r²SCAN gives MoOs2Ir (space group Cmcm) a formation energy per atom of -0.21 eV per atom.